Computed values

Mg6Nb5O17(PO4) (P1) was studied in r²SCANh, where its calculated energy gap equals 4.92 eV.

N13 Ta8 (C2/m) was studied in r2SCAN meta-GGA, where its G equals 113 GPa and its elastic modulus equals 297 GPa.

Within r2SCAN meta-GGA, Ac1 Ru1 Si1 (P4/nmm) (remark: the magnetic order is undecided) is found to have a largest local moment of 0.02 μ_B, a saturation magnetic polarisation Js of 0.02 T and an abs(P(EF)) of 4 %.

O8 Sn1 Ti3 (P2) was studied in r²SCAN+rVV10, where its G equals 93 GPa and its elastic modulus equals 246 GPa.

Within HSE06+D3, Al3 Bi3 Se13 W2 (P312) is found to have a calculated energy gap of 1.11 eV.

Gd1 In13 Se21 (R3) was studied in r²SCAN+rVV10, where its B0 equals 35 GPa.

Within r2SCAN meta-GGA, orthorhombic perovskite LuCoO3 is found to have a net magnetic moment μ of 0.00 Bohr magnetons per atom.

Within r²SCAN+rVV10, Bi3 O2 Se3 (I4/mmm) is found to have an E_exfol of 34.0 meV/Å², a single-layer E_vac − E_VBM (E_vac − EF for a metal) of 5.04 eV, an areal magnetization of an isolated monolayer of 0 μB per nm², a calculated smallest direct bandgap minus fundamental bandgap of an isolated layer of 0.23 eV and a calculated Eg(monolayer) − Eg(bulk) of 0.16 eV.

Within HSEsol, Be1 Hg4 Se5 (I-4) is found to have an atomic volume of 25.4 A^3/atom.

Within r2SCAN meta-GGA, Zn2Sc3In5Sn2O18 (P-1) is found to have a G of 58 GPa and an elastic modulus of 153 GPa.

Within r2SCAN meta-GGA, Mo3 N6 Y2 (P63/mcm) is found to have a net magnetic moment μ of 0.00 Bohr magnetons per atom.

Within r²SCAN+rVV10, Se1 Te1 (P3121) is found to have a net magnetic moment μ of 0.00 Bohr magnetons per atom.

Within r2SCAN meta-GGA, B1 H1 In2 Pd6 (Fm-3m) is found to have a ρ_calc of 10.49 g/cm³, a cohesive energy of 4.25 eV/atom and a total density of states (TDOS) at EF of 0.482 per eV per atom.

Ti2BC (Cmcm) was studied in r2SCAN meta-GGA, where its E_form equals -0.95 eV/atom.

Within r²SCAN+rVV10, the (112) facet of Ag1 Cl4 Nd1 (I41/a) (remark: perhaps lowered by a distortion) is found to have a specific surface energy of 0.37 J/m^2.

Within r2SCAN meta-GGA, Pd3S2 (R32) is found to have an E_form of -0.28 eV/atom.

Within RPBE, the (10-10) facet of As33 Ga38 (P31m) (remark: relaxed again to a volume 9% larger than its try's) is found to have a DFT (RPBE) adsorption energy for H* of -0.12 eV.

Within r2SCAN meta-GGA, B8 Br2 I1 Ir6 Pt2 (P-1) is found to have a net magnetic moment μ of 0.00 Bohr magnetons per atom.

Within HSE06 hybrid DFT, chalcopyrite ZnSiN2 is found to have an atomic volume of 10.2 A^3/atom.

C11 F24 S1 (P1) was studied in rev-vdW-DF2, where its calculated energy gap equals 1.96 eV.

Na4Li3Ba8AgTe8F8 (Pmm2) was studied in r²SCAN+rVV10, where its net magnetic moment μ equals 0.00 Bohr magnetons per atom.

Within r²SCAN+rVV10, Sc2 Se1 Te1 (R3m) is found to have an elongation of the equilibrium crystal habit of 1, a particle flatness (Wulff model) of 1.02, a fraction of the Wulff shape covered by the predominant {hkl} family of 64 %, an average surface energy γ_avg of the Wulff particle of 0.86 J/m^2, an energy of formation for a particle 5 nanometres in size of -1.438 eV/atom and a Wulff shape sphericity Ψ of 0.90.

Within r2SCAN meta-GGA, C12 F9 Hf8 Zr8 (P-3m1) is found to have a B0 of 122 GPa.

Ac1 As1 Ba2 O8 Zr3 (P4/nmm) was studied in r2SCAN meta-GGA, where its E_form equals -3.32 eV/atom.